the reaction SiH4* → SiH3* + H* on Ru(10-15) precovered with 8.9 O per nm², 1.35 nm² cell; harmonic transition-state theory on rev-vdW-DF2 (remark: this method missed its lab check on clean surfaces' barriers; the layer rearranges into a higher form than its reference, and a lower one may exist; it may split as it lands; the search may have missed a lower arrangement of the layer; the saddle is mainly another motion than the bond's breaking); log10 of the forward rate constant in s⁻¹ (200 °C) 9.6; log10 of the forward rate constant in s⁻¹ (300 °C) 10.1; log10 of the forward rate constant in s⁻¹ (400 °C) 10.4
amorphous In-Ga-Zn oxide (In:Ga:Zn = 4:1:1), O atom (bonded to 2 In and 1 Ga; 3.29 Å from the defect) at an O vacancy (charge 0; the missing O was bonded to 3 In; nearest metals In at 1.5 Å, In at 2.3 Å, In at 2.8 Å, In at 3.8 Å and In at 3.9 Å); DFT-r2SCAN (remark: such values missed their lab check; a learned potential made the glass; includes a lasting rearrangement of the glass); quadrupole coupling C_Q of ¹⁷O 5.61 MHz; field-gradient asymmetry η 0.12
hydroxylated monoclinic HfO2(-111) with 2.3 terminal OH and 2.3 bridging OH per nm², after 3.1 exchanges per nm² of OH for Cl, one impact of a neutral 25 eV Ar atom, normal incidence (θ = 0°), target point 0.1 Å from the highest Hf atom, passing 1.87 Å from O at top level and 0.10 Å from Hf 1.0 Å beneath the top, slab held at 0 K, depth below the uppermost host atom (negative values above it); r2SCAN molecular dynamics (remark: the total energy wasn't well conserved; one trajectory, not a mean); kinetic energy of the slab (at 36.8 fs) 9.20 eV; kinetic energy of the slab (at 47 fs) 11.46 eV; kinetic energy of the slab (at 56 fs) 10.17 eV; kinetic energy of the slab (at 65 fs) 8.95 eV; kinetic energy of the slab (at 74 fs) 8.18 eV; kinetic energy of the slab (at 114.5 fs) 4.69 eV
ordered Hf0.5Zr0.5O2 in Pc, monoclinic, nearest-neighbor La_Zr–W_Hf pair, polar orthorhombic phase, Hf and Zr in alternate (001) planes, charge -3, spin 1, about C1 symmetry, nucleus: O with 1 Hf at 2.06 Å, 1 W at 2.11 Å, 1 Zr at 2.12 Å and 1 La at 2.65 Å, 2.11 Å from the atom with the most spin; DD-PBE0 on HSE06 geometries; isotropic ¹⁷O hyperfine coupling a 1.54 MHz; axial ¹⁷O hyperfine coupling b (A∥ = a + 2b) 2.76 MHz; quadrupole coupling eQVzz/h of ¹⁷O -2.45 MHz; net spin on the atom (in its Voronoi cell) 0.080 electrons
gallium(III) arsenide (GaAs), nearest-neighbor Sn_Ga–V_As pair, total spin moment of 0 μB in the +2 charge state and 1 μB in the +1 charge state; DFT-HSE06 (remark: one charge is never the lowest (negative U); such energies were too low in their lab check); vertical emission energy if radiative (electron capture at charge +2) 0.17 eV; vertical photoionization energy (electron release from charge +1) 0.98 eV; vertical emission energy if radiative (hole capture at charge +1) 0.36 eV; vertical photoionization energy (hole release from charge +2) 1.18 eV
aluminium nitride (AlN), nearest-neighbor Ga_Al–Si_Al pair, defect charge of -1; DFT-r2SCAN (remark: such values missed their lab check, which had only other elements); initial-state Al 2p binding-energy shift from the perfect crystal (mean over 2 atoms 2.6 Å from the defect's centre) -0.34 eV; initial-state Al 2p binding-energy shift from the perfect crystal (one atom 3.7 Å from the defect's centre) -0.67 eV; initial-state Al 2p binding-energy shift from the perfect crystal (one atom 4.0 Å from the defect's centre) -0.06 eV; initial-state Al 2p binding-energy shift from the perfect crystal (mean over 2 atoms 4.4 Å from the defect's centre) -0.21 eV; initial-state Al 2p binding-energy shift from the perfect crystal (mean over 2 atoms 4.6 Å from the defect's centre) -0.73 eV
reaction Ni(CH2CHCH2)(Cp)* → Ni(CH2CCH2)(Cp)* + H* on Si-terminated NiSi2(111) precovered with 2.6 N(CH3)2 per nm², slab area 1.15 × 10⁻¹⁴ cm² per cell; harmonic transition-state theory on RPBE//rev-vdW-DF2 (remark: may be too fast, as any rise to the separated fragments isn't counted); log10 of the reaction probability per collision from the gas (300 °C, if the layer doesn't block it) -25.0
WC in P-6m2, interstitial F, most stable site, F next to 3 W and 6 C, F taken from HF with release of H2; PBEsol on rescaled r2SCAN geometries (remark: not checked against measurements); solution energy (without zero-point energy) 5.53 eV; solution energy (with zero-point energy from r2SCAN) 5.54 eV
monoclinic zirconium oxide, nearest-neighbor Sr_Zr–Ta_Zr pair, charge -2, spin 1/2, about C1 symmetry, nucleus: Zr with 7 O at 2.06 to 2.27 Å, 3.42 Å from the atom with the most spin; DFT-HSE06 (remark: hardly checked against measurements for such a metal; the isotropic part is numerically unsure by about 3 MHz; the isotropic part lacks core polarization); isotropic ⁹¹Zr hyperfine coupling a -11.1 MHz
hydrogen-covered InN(0001), reaction H* + H* → H2(g) (recombinative desorption) at two neighbouring top atoms (In-H and In-H), H-covered to 0.75 monolayer, 1.30 nm² periodic surface cell; RPBE//r2SCAN+rVV10 (remark: r2SCAN+rVV10 missed its lab check on barriers); activation barrier 1.12 eV
Nb on Hf's site near the interface of amorphous HfO2 on amorphous SiO2, 0.2 Å into the amorphous HfO2 from interface 2, at a site bonded to 7 O; DFT-HSE06 (remark: one site in one model; a metastable level; the glass itself may hold the carrier; not converged with the cell's size; this method missed its lab check); transition level above valence band of amorphous HfO2 (-1/-2) 4.74 eV; transition level below conduction band of amorphous HfO2 (-1/-2) 0.81 eV; transition level above valence band of amorphous SiO2 (-1/-2) 5.21 eV; transition level below conduction band of amorphous SiO2 (-1/-2) 2.26 eV
Hf0.75Zr0.25O2 with the monoclinic P21/c structure and 3.12% cationic substitution by Si, stress-free, Hf23Zr8SiO64 SQS supercell, one configuration; DFT-PBEsol (remark: not checked against measurements); shortest edge of the pseudocubic cell 5.093 Å; middle edge of the pseudocubic cell 5.156 Å; longest edge of the pseudocubic cell 5.295 Å
substitutional Ru on the Al site of the Σ9(221)[1-10] symmetric tilt grain boundary in CsCl-type NiAl, solute coverage 1.35 atoms/nm²; DFT-PBEsol (remark: not checked against measurements; a lower structure may exist); segregation energy from the same sort of site in bulk NiAl (negative if bound) (most stable site) -0.80 eV
the reaction HCOOH* → HCO* + OH* on Mo(110) precovered with 7.1 CO per nm², 1.12 nm² cell; r2SCAN+rVV10//rev-vdW-DF2 (remark: the same calculation in rev-vdW-DF2 missed its lab check on clean surfaces' barriers; any barrier to entering the layer is left out); energy of the transition state relative to the gas-phase reactant -1.15 eV
c-boron nitride, Gd_B defect; DD-RSH-CAM; lowest stable charge 0.00 e
cassiterite (stannic oxide), nearest-neighbor Nb_Sn–Zn_Sn pair, charge 0, spin 1/2, about Cs symmetry, nucleus: Nb with 6 O at 1.84 to 2.10 Å, part of the defect, 4.91 Å from the atom with the most spin; DFT-HSE06 (remark: not checked against measurements); quadrupole coupling eQVzz/h of ⁹³Nb -31.1 MHz; field-gradient asymmetry η 0.78
wurtzite beryllia in P63mc, hexagonal, nearest-neighbor V_O–V_O pair, charge -2, atom: Be with 2 O at 1.76 Å and 4 Be at 2.10 to 2.26 Å, 1.2 Å from the defect; r2SCAN ΔSCF (remark: such values missed their lab check, which had only other elements); core-level Be 1s binding-energy shift (relative to the perfect crystal) -3.81 eV
a 4-atom Al cluster on bare TaC(100), unreacted with the surface; r2SCAN+rVV10 (remark: this method missed its lab check); energy of the heaped or upright form less the flat-lying form 1.14 eV
non-crystalline In–Ga–Zn oxide with [In]:[Ga]:[Zn] = 2:1:2, O atom (bonded to 2 In and 2 Zn; 3.23 Å from the defect) at an O vacancy with one H 2.9 Å away (charge -1; as H on metal; the missing O was bonded to 2 Ga and 1 Zn; the metals nearest to the vacant site are In at 2.1 Å, In at 2.1 Å, Zn at 2.2 Å, Zn at 3.3 Å and Ga at 3.4 Å); DFT-r2SCAN (remark: such values missed their lab check; a learned potential made the glass; it may ionize in a larger cell; metals trap two of the electrons, and in HSE06 such forms are almost never as stable as charge +1; includes a lasting rearrangement of the glass); quadrupole coupling C_Q of ¹⁷O 2.26 MHz; field-gradient asymmetry η 0.83
SiH(NMe2)3 adsorbed on fluorinated bixbyite Y2O3(111), with 3.1 bridging F per nm², molecular adsorption, coverage 0.52 nm⁻²; r2SCAN+rVV10; shortest bond from adsorbate N to surface Y 2.61 Å; shortest bond from adsorbate H to surface Y 2.36 Å; shortest bond from adsorbate Si to surface O 1.67 Å; largest change in Si-H bond length on adsorption 0.231 Å; largest change in Si-N bond length on adsorption 0.107 Å; largest change in C-N bond length on adsorption 0.019 Å
Σ3 (11-1)/(-1-15)[1-10] asymmetric tilt grain boundary in fcc Cu, tension ⊥ GB, T = 0 K, fixed lateral cell, 39-site bicrystal, min. width 2.5 Å, GB–GB distance 14 Å, E_cut 450 eV, ε vs. clean bicrystal length, tension > 0; DFT-PBEsol (remark: not fully relaxed; a rearranged structure's, as it has already given way in part); normal stress (at 18% strain) 13.2 GPa; normal stress (at 21% strain) 12.5 GPa; normal stress (at 24% strain) 12.6 GPa
clean 2×1 two-atomic-layer Ge film on Si(001), neutral N atom on Si's site, slab model with a 2.36 nm² lateral cell; r2SCAN+rVV10 (remark: this method missed its lab check; includes a rearrangement of the surface); segregation energy from the ninth atomic layer to the third atomic layer (under a dimer row) (negative if favourable) -1.04 eV; segregation energy from the ninth atomic layer to the fourth atomic layer (between the dimer rows) (negative if favourable) -0.14 eV; segregation energy from the ninth atomic layer to the fourth atomic layer (under a dimer row) (negative if favourable) -1.26 eV; segregation energy from the ninth atomic layer to the sixth atomic layer (negative if favourable) -0.05 eV
rutile titania in P42/mnm, tetragonal, Cr_Ti defect, charge 0, spin 1, about C2 symmetry, nucleus: O with 1 Cr at 1.76 Å and 2 Ti at 2.09 Å, 1.76 Å from the atom with the most spin; DD-PBE0 on HSE06 geometries; isotropic ¹⁷O hyperfine coupling a 6.61 MHz; axial ¹⁷O hyperfine coupling b (A∥ = a + 2b) 8.81 MHz; quadrupole coupling eQVzz/h of ¹⁷O 2.54 MHz; net spin on the atom (in its Voronoi cell) -0.078 electrons
reaction Ir(hfac)(CO)2(g) + 1/2 SiH(CH3)3(g) → Ir(s) + 1/2 Si(CH3)3(OC(CF3)(CHC(CF3)(O)))(g) + 1/2 Hhfac(g) + 2 CO(g), Hhfac: hexafluoroacetylacetone (enol), hfac: hexafluoroacetylacetonate; ωB97M-V with measured sublimation enthalpies (remark: this method missed its lab check); reaction enthalpy at 298 K 0.08 eV